Simulation summary

Within PBEsol, BaAlBO3F2 (P63/m) (at 8 GPa) is found to have a CBM effective mass of 0.46 m₀.